compound  symmetry  functional  formation energy [eV/atom]
Ca7MgC16  #69  PET-OMAD-S (machine-learned potential)  0.17